{"formula": "m-ZrO₂", "case": "La replacing Zr neighboring N replacing O, energetically preferred configuration in each charge state", "xc": "HSE06 hybrid DFT", "remark": "the supercell may bias an open shell's anisotropy; its two charges lie on unlike sites or axes; not checked against measurements", "Fermi level above EV at which the stable charge state changes between +1 and 0, for a hydrostatic volume change of -1.5% [eV]": 2.046, "Fermi level above EV at which the stable charge state changes between +1 and 0, for a hydrostatic volume change of +1.5% [eV]": 2.104, "(+1/0) charge transition level above the VBM at +2% biaxial strain in the (001) plane [eV]": 2.219, "ε(+1/0) − E_VBM under [100] uniaxial stress at -1% strain [eV]": 1.999, "ε(+1/0) − E_VBM under [100] uniaxial stress at +1% strain [eV]": 2.173}
{"formula": "gallium nitride GaN", "case": "As replacing N neighboring the Li interstitial, energetically preferred configuration in each charge state", "xc": "HSE06 hybrid DFT", "remark": "the pair may not be bound; not checked against measurements", "Fermi level above EV at which the stable charge state changes between +2 and +1, for a hydrostatic volume change of -1.5% [eV]": 0.051, "Fermi level above EV at which the stable charge state changes between +2 and +1, for a hydrostatic volume change of +1.5% [eV]": 0.063, "(+2/+1) charge transition level above the VBM at -2% biaxial strain in the (001) plane [eV]": 0.053, "(+2/+1) charge transition level above the VBM at +2% biaxial strain in the (001) plane [eV]": 0.091, "CTL (+2/+1) from the valence band edge at -1% strain, [100] uniaxial loading, most favourable orientation [eV]": 0.045, "CTL (+2/+1) from the valence band edge at +1% strain, [100] uniaxial loading, most favourable orientation [eV]": 0.047}
{"formula": "hafnium zirconium oxide HfZrO₄", "sg": "Pc", "case": "La replacing Hf neighboring Y replacing Zr, ordered alloy, lowest-energy configuration for each charge state", "xc": "HSE06 hybrid DFT", "remark": "the pair may not be bound; not checked against measurements", "Fermi level above EV at which the stable charge state changes between 0 and -2, for a hydrostatic volume change of -1.5% [eV]": 1.099, "Fermi level above EV at which the stable charge state changes between 0 and -2, for a hydrostatic volume change of +1.5% [eV]": 1.074, "(0/-2) charge transition level above the VBM at -2% biaxial strain in the (001) plane [eV]": 1.154, "(0/-2) charge transition level above the VBM at +2% biaxial strain in the (001) plane [eV]": 1.023, "ε(0/-2) − E_VBM under [100] uniaxial stress at -1% strain [eV]": 1.068, "ε(0/-2) − E_VBM under [100] uniaxial stress at +1% strain [eV]": 1.098}
{"formula": "hexagonal GeO₂", "case": "Al replacing Ge neighboring Al replacing Ge, energetically preferred configuration in each charge state", "xc": "HSE06 hybrid DFT", "remark": "the pair may not be bound; the supercell may bias an open shell's anisotropy; not checked against measurements", "Fermi level above EV at which the stable charge state changes between -1 and -2, for a hydrostatic volume change of -1.5% [eV]": 3.116, "Fermi level above EV at which the stable charge state changes between -1 and -2, for a hydrostatic volume change of +1.5% [eV]": 3.145, "(-1/-2) charge transition level above the VBM at -2% biaxial strain in the (001) plane [eV]": 3.086, "(-1/-2) charge transition level above the VBM at +2% biaxial strain in the (001) plane [eV]": 3.149, "CTL (-1/-2) from the valence band edge at -1% strain, [100] uniaxial loading, most favourable orientation [eV]": 3.130, "CTL (-1/-2) from the valence band edge at +1% strain, [100] uniaxial loading, most favourable orientation [eV]": 3.138}
{"formula": "monoclinic HfO2", "sg": "P21/c", "case": "Lu on Hf's site next to Ti on Hf's site, in its lowest form at each charge", "xc": "HSE06 hybrid DFT", "remark": "the supercell may bias an open shell's anisotropy; not checked against measurements", "Fermi level above EV at which the stable charge state changes between 0 and -1, for a hydrostatic volume change of -1.5% [eV]": 0.535, "Fermi level above EV at which the stable charge state changes between 0 and -1, for a hydrostatic volume change of +1.5% [eV]": 0.497, "(0/-1) charge transition level above the VBM at -2% biaxial strain in the (001) plane [eV]": 0.502, "(0/-1) charge transition level above the VBM at +2% biaxial strain in the (001) plane [eV]": 0.548, "ε(0/-1) − E_VBM under [100] uniaxial stress at -1% strain [eV]": 0.529, "ε(0/-1) − E_VBM under [100] uniaxial stress at +1% strain [eV]": 0.493}
{"formula": "wurtzite BeO", "sg": "P63mc", "case": "B on Be's site next to B on Be's site, in its lowest form at each charge", "xc": "HSE06 hybrid DFT", "remark": "the pair may not be bound; its two charges lie on unlike sites or axes; not checked against measurements", "Fermi level above EV at which the stable charge state changes between +2 and 0, for a hydrostatic volume change of -1.5% [eV]": 6.118, "Fermi level above EV at which the stable charge state changes between +2 and 0, for a hydrostatic volume change of +1.5% [eV]": 5.995, "(+2/0) charge transition level above the VBM at -2% biaxial strain in the (001) plane [eV]": 6.191, "(+2/0) charge transition level above the VBM at +2% biaxial strain in the (001) plane [eV]": 5.808, "CTL (+2/0) from the valence band edge at -1% strain, [100] uniaxial loading, most favourable orientation [eV]": 6.034, "CTL (+2/0) from the valence band edge at +1% strain, [100] uniaxial loading, most favourable orientation [eV]": 5.935}
{"formula": "diamond cubic Si", "sg": "Fd-3m", "case": "Au on Si's site next to interstitial F, in its lowest form at each charge", "xc": "HSE06 hybrid DFT", "remark": "the spin is unsure", "Fermi level above EV at which the stable charge state changes between +1 and 0, for a hydrostatic volume change of -1.5% [eV]": 0.406, "Fermi level above EV at which the stable charge state changes between +1 and 0, for a hydrostatic volume change of +1.5% [eV]": 0.385, "CTL (+1/0) from the valence band edge at -1% strain, [110] uniaxial loading, most favourable orientation [eV]": 0.366, "CTL (+1/0) from the valence band edge at +1% strain, [110] uniaxial loading, most favourable orientation [eV]": 0.361}
{"formula": "4H-SiC", "sg": "P6₃mc", "case": "missing Si atom neighboring the F interstitial, energetically preferred configuration in each charge state", "xc": "HSE06 hybrid DFT", "remark": "the spin is unsure; not checked against measurements", "Fermi level above EV at which the stable charge state changes between 0 and -1, for a hydrostatic volume change of -1.5% [eV]": 1.836, "Fermi level above EV at which the stable charge state changes between 0 and -1, for a hydrostatic volume change of +1.5% [eV]": 1.848, "(0/-1) charge transition level above the VBM at -2% biaxial strain in the (001) plane [eV]": 1.883, "(0/-1) charge transition level above the VBM at +2% biaxial strain in the (001) plane [eV]": 1.687, "CTL (0/-1) from the valence band edge at -1% strain, [100] uniaxial loading, most favourable orientation [eV]": 1.753, "CTL (0/-1) from the valence band edge at +1% strain, [100] uniaxial loading, most favourable orientation [eV]": 1.780}
{"formula": "θ-Al₂O₃", "sg": "C2/m", "case": "Ga replacing Al neighboring Si replacing Al, energetically preferred configuration in each charge state", "xc": "HSE06 hybrid DFT", "remark": "not checked against measurements", "Fermi level above EV at which the stable charge state changes between +1 and -1, for a hydrostatic volume change of -1.5% [eV]": 5.863, "Fermi level above EV at which the stable charge state changes between +1 and -1, for a hydrostatic volume change of +1.5% [eV]": 5.752, "(+1/-1) charge transition level above the VBM at -2% biaxial strain in the (001) plane [eV]": 5.836, "(+1/-1) charge transition level above the VBM at +2% biaxial strain in the (001) plane [eV]": 5.753, "ε(+1/-1) − E_VBM under [100] uniaxial stress at -1% strain [eV]": 5.843, "ε(+1/-1) − E_VBM under [100] uniaxial stress at +1% strain [eV]": 5.772}
{"formula": "zinc-blende SiGe", "case": "Tc replacing Si, ordered alloy, lowest-energy configuration for each charge state", "xc": "HSE06 hybrid DFT", "remark": "not checked against measurements", "Fermi level above EV at which the stable charge state changes between 0 and -1, for a hydrostatic volume change of -1.5% [eV]": 0.421, "Fermi level above EV at which the stable charge state changes between 0 and -1, for a hydrostatic volume change of +1.5% [eV]": 0.432, "ε(0/-1) − E_VBM at -2% (001) biaxial strain, lowest-energy orientation [eV]": 0.354, "ε(0/-1) − E_VBM at +2% (001) biaxial strain, lowest-energy orientation [eV]": 0.281, "CTL (0/-1) from the valence band edge at -1% strain, [110] uniaxial loading, most favourable orientation [eV]": 0.362, "CTL (0/-1) from the valence band edge at +1% strain, [110] uniaxial loading, most favourable orientation [eV]": 0.392}